| compound | symmetry | case | method | remark | result |
|---|---|---|---|---|---|
| Td-NbIrTe4 | Pmn21 | crystal structure from r²SCAN, cell edges a, b, c in order of increasing length | HSE06 + Boltzmann transport with a constant mean free path | the same calculation in r2SCAN missed its lab check; without dispersion, so weakly bound layers or chains may lie too far apart; its Fermi surface is small, so slight doping could change this greatly; this method found a gap on its coarse mesh, which may be false; so anisotropic that a polycrystal's value can lie far from the mean | low-field Hall coefficient R_0 for H ∥ a at T = 295 K 807 ×10⁻¹⁰ m³/C; ordinary Hall coefficient R_0 at 295 K in a weak field parallel to b (negative for electron-like carriers) 202 ×10⁻¹⁰ m³/C; ordinary Hall resistivity per unit field ρ_H/B at 295 K for weak B along c (negative for electron-like conduction) -518 ×10⁻¹⁰ m³/C; direction-averaged initial slope dρ_H/dB of the ordinary Hall resistivity at 295 K (negative if electron-like) 163 ×10⁻¹⁰ m³/C |
| gas-phase reaction IrCl(PF3)2 + H2 → IrH(PF3)2 + HCl | - | - | CCSD(T)//PBE0-D3(BJ) | not checked against measurements | reaction enthalpy at 298 K 120.8 kJ/mol |
| non-crystalline In–Ga–Zn oxide with [In]:[Ga]:[Zn] = 3:2:1 | - | O atom (bonded to 3 In and 1 Ga; 3.97 Å from the defect) at interstitial H (charge +1; as a hydroxyl; nearest metals Zn at 2.4 Å, Ga at 2.5 Å, In at 2.6 Å, In at 2.9 Å and Ga at 3.0 Å) | LAK on r2SCAN geometries | such values missed their lab check; a learned potential made the glass | ¹⁷O quadrupolar coupling constant C_Q -1.63 MHz |
| bare Mo(110) | - | reaction RuO4 → Ru* + O* + O* + O* + O*, 1.12 nm² cell | r2SCAN+rVV10 | - | Ru–O separation at the saddle point for the bond that breaks 1.93 Å; lower bound for the imaginary normal-mode frequency of the first-order saddle point 68 cm^-1; ZPE correction to the transition-state energy, relative to the separated reactants -0.04 eV |
| ZrF4(-111) in the β phase | - | reaction Zr* + 4 F* + NH3(g) → Zr vacancy + ZrF4(NH3)(g) at a top Zr atom (originally bonded to 6 F), surface area of 1.80 nm² per cell | HSE06-D3(BJ)//r2SCAN+rVV10 | not checked against measurements | overall reaction energy, normalized per atom removed 1.42 eV |
| clean Ru(0001) surface | - | reaction Hf(NMe2)4 → C8H23HfN4* + H* (by C-H scission; Hf(NMe2)4 = tetrakis(dimethylamido)hafnium) at a full inhibitor layer of pivalic acid (bound by tBuCOOH → C5H9O2* + ½ H2; 3.8 per nm²), less one molecule per cell,, 1.57 nm² slab cell, gas phase at 10 Pa | transition-state theory on r2SCAN+rVV10 | not checked against measurements; assumes that the H is carried off; the inhibitors move aside, over an unknown barrier; with estimated vibrations | log10 of the net rate per site in s⁻¹ at 150 °C, ignoring competing reactions -0.7; log10 of the net rate per site in s⁻¹ at 250 °C, ignoring competing reactions -1.8; log10 of the net rate per site in s⁻¹ at 350 °C, ignoring competing reactions -2.6 |
| cubic GaP | F-43m | 90° Lomer dislocation, Burgers vector 1/2⟨110⟩, line along ⟨110⟩, glide plane (001), core structure: 5/7 ring, dipole array with cores 19 Å apart | r2SCAN | not checked against measurements; the crystal between the cell's cores is strongly sheared | shortest Ga-P bond length at the P core 2.26 Å; d_max(Ga–P) at the P core 2.55 Å; d_P-P (P core) 2.24 Å |
| TiO2 in the rutile structure | - | (101) film coherently strained to RuO2, space group P21/c | DD-PBE0 on r2SCAN+rVV10 geometries | not checked against measurements | calculated bandgap 3.02 eV |
| (Mo_Se–V_Se) pair, both in one Se plane, in free-standing trigonal-prismatic (2H) monolayer MoSe2 | - | - | dielectric-dependent range-separated hybrid r2SCAN | - | favoured charge state q for E_F in the middle of the gap 0.00 e; highest thermodynamically stable charge state 1 e; most negative thermodynamically stable charge -1 e |
| Si–H bond cleavage by aqueous HF in Si(OSiH3)3-H (a cluster model of the native oxide on Si) | - | 3 additional explicit water molecules, 1 M etchant, associative mechanism | ωB97M-V/SMD//B3LYP-D4 | this method missed its lab check; the change with temperature is unreliable | Gibbs free energy of activation ΔG‡ at 80 °C for the greatest climb from the reactants or any previously reached minimum 94.2 kJ/mol; decadic logarithm of the Eyring–Polanyi rate per bond in s⁻¹ at 80 °C with etchant at 1 mol dm⁻³ -1.1 |
| the gas-phase dissociation CoHCl2 → CoCl2 + H | - | - | CCSD(T)//ωB97X-D3(BJ) | not checked against measurements; spin-contaminated | D_0 1.24 eV |
| clean Si(100)-p(2×2) with buckled dimers | - | O atom (in ClMoO2; bonded to Mo, and to Si of the surface) of the adsorbed product of the step MoO2Cl2 → MoO2Cl* + Cl*, surface coverage 0.85 nm⁻² | PBEsol ΔSCF on r2SCAN+rVV10 geometries | its lab check passed, but had no case like this; the product may have lower forms; less sure, as electrons probably drifted into a level that the hole pulls down | O 1s BE (vs. E_vac of the adsorbate-free surface, one-point calibration to experiment) 535.92 eV |
| hexagonal ZnO | P63mc | intrinsic I_2 fault on the (0001) plane, electron concentration 10×10²⁰ cm⁻³ | r2SCAN | not checked against measurements | fault energy per unit area 57.7 mJ/m² |
| an adatom of Bi on free-standing monolayer InSe | - | - | HSE06 | lacks dispersion, which matters here; not checked against measurements | charge-neutral formation energy relative to the elemental solid of Bi 2.23 eV |
| atomic O adsorbed on β-Si3N4(0001) with 6.0 NH2 and 6.0 NH per nm² | - | coverage 0.67 per nm², reacted: NOH2 (with NH2 from the surface, on Si) | RPBE-D3//r2SCAN+rVV10 | not checked against measurements; other products may be lower | adsorption energy of the reacted state relative to the gas-phase molecule (negative if exothermic) -3.11 eV |
| gas-phase abstraction Rh(C2H4)2(acac) + H → Rh(CH3C(O)CHC(CH2)O)(C2H4)2 + H2 | - | acac: acetylacetonate | transition-state theory with Eckart tunneling on r2SCAN-D4//ωB97X-D3(BJ) | not checked against measurements | log₁₀ of the rate coefficient in cm³ molecule⁻¹ s⁻¹ at 100 °C in the high-pressure limit -10.6; log₁₀ of the rate coefficient in cm³ molecule⁻¹ s⁻¹ at 200 °C in the high-pressure limit -10.5; log₁₀ of the rate coefficient in cm³ molecule⁻¹ s⁻¹ at 300 °C in the high-pressure limit -10.5; log₁₀ of the rate coefficient in cm³ molecule⁻¹ s⁻¹ at 400 °C in the high-pressure limit -10.4 |